Calculated properties

Si₀.₅Ge₀.₅(100)-2×1 with one Cl saturating the dangling bond of each dimer atom, etch step (*Ge)GeCl3 + *Si-Cl → *Ge-*Si + GeCl4(g), where the two that stay were already bonded before the step (GeCl4 leaving, with a neighbour's Cl; once the site has reacted with 2 HCl), on the Ge atom starting with three Ge–Cl bonds (2.15, 2.15, 2.16 Å) and one Ge–Ge bond (2.49 Å), rupture of the 2.49 Å bond, 1.22 nm² per cell by r2SCAN+rVV10 (remark: includes the strain of a crowded layer; may include the relief of strain in an etched pit; one random arrangement of the alloy) → ΔZPE of reaction to the separated products -0.05 eV
glassy Al₂SiO₅, reaction Al-O + HCl → Al-Cl + H-O of one molecule with one Al-O bond, for one representative 1.91 Å Al–O bond, attacked Al coordinated by 6 O, leaving O by 3 Al, at 95° and 164° to the breaking bond by r2SCAN+rVV10 (remark: a learned potential made the glass; other bonds change too; the molecule falls apart with no barrier) → zero-point contribution to the energy of reaction (referenced to the isolated molecule and pristine glass) 0.19 eV
(110)-oriented IrO₂ with a clean surface, etch step CCl4(g) → CCl3 (on 1 Ir) + Cl (on 1 Ir), where the CCl3 is held only through its Cl, with no bond from its C to the surface (CCl4 breaking its C-Cl bond), 1.20 nm² supercell by r2SCAN+rVV10 (remark: a far lower form of the product probably exists) → difference in zero-point vibrational energy between the product and the separated reactants 0.02 eV
OH-terminated anatase TiO₂(001) with 4.7 terminal OH groups per nm², reaction O-Ti(NMe2)3* + OH → O-Ti(NMe2)2(OH)* + NMe2 (ligand's substitution by a radical; following O-H* + Ti(NMe2)4 → O-Ti(NMe2)3* + HNMe2; the grafted Ti is bonded to one O of the surface), 1.28 nm² supercell by r2SCAN+rVV10 (remark: the starting surface has a lower form) → ZPE contribution to the overall reaction energy, with reactants and products both at infinite separation 0.01 eV
glassy Hf₂Si₂O₅N₂, reaction Si-O + HBr → Si-Br + H-O of one molecule with one Si-O bond, for cleavage of one typical 1.59 Å bond between the Si under attack (bound to 4 O) and the departing O (bound to 1 Si and 1 Hf, bond angle 129°) by r2SCAN+rVV10 (remark: a learned potential made the glass; other bonds change too; the molecule splits at another bond first; the attacked bond doesn't fully break) → zero-point contribution to the energy of reaction (referenced to the isolated molecule and pristine glass) 0.17 eV
amorphous Si3N4 with 4.3 F and 4.3 NH per nm², etch step (*N)2(*NH)SiF + HCl(g) → (*N)(*NH)SiClF + *NH (HCl breaking the Si-N back bond (to *N)), at the Si that starts bonded to F at 1.59, N at 1.69, N at 1.80 and N at 1.84 Å, whose 1.80 Å bond breaks, 1.16 nm² cell by r2SCAN+rVV10 (remark: a ligand bridges two atoms, which the equation doesn't show; its edge-sharing tetrahedra may be unusually reactive; one patch of a glass that a learned potential made; one site of one small amorphous model; the surface is metastable, as it has a lower form) → zero-point energy difference, product minus isolated reactants 0.19 eV
glassy InGaZnO₄, reaction Ga-O + H2O → Ga-OH + H-O of one molecule with one Ga-O bond, one representative site: d(Ga–O) = 1.84 Å, attacked Ga neighbors 4 O, leaving O neighbors 2 Ga + 1 Zn, ∠Ga–O–X = 115°, 122° from this bond by r2SCAN+rVV10 (remark: a learned potential made the glass; other bonds change too; the attacked bond doesn't fully break) → zero-point contribution to the energy of reaction (referenced to the isolated molecule and pristine glass) 0.13 eV
bare diamond(100)(2×1) in the symmetric-dimer configuration, etch step NF3(g) → F (on 1 C) + NF2 (near the surface, with no covalent bond to it) (NF3 breaking its N-F bond), cell area 1.01 nm² by r2SCAN+rVV10 (remark: a structure isn't fully relaxed; r2SCAN+rVV10's magnetism here may be an artefact) → zero-point energy difference, product minus isolated reactants 0.01 eV
glassy Nb₂O₅, reaction Nb-O + HCl → Nb-Cl + H-O of one molecule with one Nb-O bond, one bond selected for low E_TS, r = 2.09 Å, CN(attacked Nb) = 5 O, CN(leaving O) = 2 Nb, θ(Nb–O–Nb) = 127° by r2SCAN+rVV10 (remark: a learned potential made the glass; other bonds change too; the molecule falls apart with no barrier; the attacked bond doesn't fully break) → zero-point contribution to the energy of reaction (referenced to the isolated molecule and pristine glass) 0.15 eV
amorphous Si₂N₂O with surface concentrations [NH₂] = 1.7 nm⁻², [OH] = 3.4 nm⁻² and [NH] = 3.4 nm⁻², etch step (*NH)2(*O)Si(OH) + HF(g) + NH3(g) → (*NH)(*O)SiF(OH) + *NH2 + NH3(g) (HF breaking the Si-N back bond, with NH3 as the proton's relay), Si center, neighbors before reaction O (1.62 Å), O (1.66 Å), N (1.70 Å) and N (1.73 Å), scission of the 1.73 Å bond, 1.18 nm² cell by r2SCAN+rVV10 (remark: its edge-sharing tetrahedra may be unusually reactive; one patch of a glass that a learned potential made; one site of one small amorphous model; the surface is metastable, as it has a lower form) → zero-point vibrational energy (ZPVE) correction to the reaction energy, with reactants and products at infinite separation 0.13 eV
bare CaO(100), ligand transfer O* + CCl4 → O-CCl3* + Cl*, which hands Cl to a top Ca atom (originally bonded to 5 O), 1.37 nm² cell by r2SCAN+rVV10 → difference in zero-point vibrational energy between the product and the separated reactants 0.04 eV
amorphous Si₄₀O₄₀N₁₈C₁₀H₁₄ cell representing SiOCN with 11 at.% H, reaction Si-O + HCl → Si-Cl + H-O of one molecule with one Si-O bond, one representative site, d(Si–O) = 1.62 Å, ∠Si–O–Si = 120°, attacked Si bound to 3 O + 1 N, leaving O to 2 Si by r2SCAN+rVV10 (remark: the glass is a bond-switching model; the attacked bond doesn't fully break) → zero-point contribution to the energy of reaction (referenced to the isolated molecule and pristine glass) 0.13 eV
clean (0001) face of AlN in the (2×2) aluminum-adatom phase, reaction PH3(g) → PH2* + H* (dissociative adsorption; PH2 goes to the Al rest atom and H to the Al adatom) at an adatom and the nearest rest atom (bare Al and bare Al), cell area 1.00 nm² by r2SCAN+rVV10 (remark: one fragment hasn't reached its own site; other bonds change too) → zero-point correction to the overall reaction energy from separated reactants to product 0.06 eV
hydroxyl-covered α-phase Al₂O₃(1-102), terminal OH 4.1 nm⁻², bridging OH 4.1 nm⁻², etch step HCl(g) → Cl (on 1 Al) + H (on 1 OH) (HCl splitting its H-Cl bond, starting over Al and O), cell area 1.22 nm² by r2SCAN+rVV10 → zero-point energy difference, product minus isolated reactants 0.15 eV
glassy Sc₂O₃, reaction Sc-O + HF → Sc-F + H-O of one molecule with one Sc-O bond, reacting bond 2.11 Å, picked for a low product, attacked Sc CN(O) = 6, leaving O CN(Sc) = 4, angles to the bond 101°/104°/113° by r2SCAN+rVV10 (remark: a learned potential made the glass; other bonds change too; the molecule falls apart with no barrier; the attacked bond doesn't fully break) → zero-point contribution to the energy of reaction (referenced to the isolated molecule and pristine glass) 0.07 eV
4H-SiC(0001) with a monolayer of H (one on each outermost Si atom), etch step (*C)SiH3 + *Si-H → *C-*Si + SiH4(g), where the two that stay were already bonded before the step (SiH4 leaving, with a neighbour's H; once the site has reacted with 2 H2), cell area 0.98 nm² by r2SCAN+rVV10 (remark: may include the relief of strain in an etched pit; on the hexagonally stacked one of this polytype's two terraces) → ΔZPE of reaction to the separated products -0.14 eV